First-principles data

At the DFT (r2SCAN) level, rhombohedral manganese tribromide (space group #167) shows a largest atomic moment of 3.94 μB, a magnetisation of 0.44 T, a size of the spin polarisation at Fermi level of 100 % and a lead of parallel spins over the best other order of 20 meV per magnetic atom.
At the DFT (r2SCAN) level, Cs2CoBrF3 (space group P-3m1) shows a largest atomic moment of 2.44 μB, a magnetisation of 0.00 T and a lead of parallel spins over the best other order of -1 meV per magnetic atom.
According to DFT (r2SCAN), triclinic Na2NiFeO4 (space group #2) (remark: the magnetic order is undecided) has a largest atomic moment of 3.87 μB, a magnetisation of 0.14 T and a lead of parallel spins over the best other order of -57 meV per magnetic atom.
At the DFT (r2SCAN) level, monoclinic ReO2 (space group P21/c) shows a largest atomic moment of 0.42 μB, a magnetisation of 0.00 T, a size of the spin polarisation at Fermi level of 0.0 % and a lead of parallel spins over the best other order of -8 meV per magnetic atom.
According to DFT (r2SCAN), monoclinic FeRuO4 (space group #14) has a largest atomic moment of 3.61 μB, a magnetisation of 0.00 T and a lead of parallel spins over the best other order of -36 meV per magnetic atom.
At the DFT (PBE) level, Gd2HfTaN4 (space group P2/m) shows a largest atomic moment of 6.77 μB, a magnetisation of 1.54 T, a size of the spin polarisation at Fermi level of 18 % and a lead of parallel spins over the best other order of 4 meV per magnetic atom.
According to r2SCAN+U, triclinic Li3Fe2O5 (space group #2) has a largest atomic moment of 3.92 μB, a magnetisation of 0.00 T and a lead of parallel spins over the best other order of -54 meV per magnetic atom.
According to r2SCAN+rVV10, monoclinic Sr2Cr(BO3)2 (space group #12) has a largest atomic moment of 3.03 μB, a magnetisation of 0.00 T and a lead of parallel spins over the best other order of -3.8 meV per magnetic atom.
At the r2SCAN+U level, monoclinic iron(II) titanate (space group #15) shows a largest atomic moment of 3.33 μB, a magnetisation of 0.00 T and a lead of parallel spins over the best other order of -9.6 meV per magnetic atom. As measured, FeTiO3 (ilmenite, R-3) has an ordered moment of 4 μB (for Fe).
At the DFT (r2SCAN) level, orthorhombic dimanganese phosphide (space group #62) (remark: the magnetic order is undecided) shows a largest atomic moment of 3.14 μB, a magnetisation of 1.65 T, a size of the spin polarisation at Fermi level of 45 % and a lead of parallel spins over the best other order of 4 meV per magnetic atom. In experiments on Mn2P (hexagonal, P-62m), the ordered moment is 1.68 μB (for Mn, 4.2 K, Mn II site).
At the r2SCAN+rVV10 level, orthorhombic NaLaTc2O6 (space group #26) shows a largest atomic moment of 1.37 μB, a magnetisation of 0.00 T and a lead of parallel spins over the best other order of -306 meV per magnetic atom.
At the DFT (r2SCAN) level, monoclinic KNbMnH6 (space group #15) shows a largest atomic moment of 3.55 μB, a magnetisation of 0.00 T and a lead of parallel spins over the best other order of -155.7 meV per magnetic atom.
According to r2SCAN+U, CaUF6 (space group P21/m) (remark: the magnetic order is undecided) has a largest atomic moment of 1.68 μB, a magnetisation of 0.00 T and a lead of parallel spins over the best other order of 0.0 meV per magnetic atom.
At the r2SCAN+U level, CuCo2O3 (space group P-3m1) shows a largest atomic moment of 1.88 μB and a size of the spin polarisation at Fermi level of 28 %.
At the DFT (r2SCAN) level, tetragonal UZrN2 (space group #141) (remark: the magnetic order is undecided) shows a largest atomic moment of 1.33 μB, a magnetisation of 0.38 T, a size of the spin polarisation at Fermi level of 3 % and a lead of parallel spins over the best other order of 2 meV per magnetic atom.
At the r2SCAN+U+rVV10 level, NiHPO4·4H2O (space group P1) shows a largest atomic moment of 1.74 μB, a magnetisation of 0.00 T and a lead of parallel spins over the best other order of -2 meV per magnetic atom.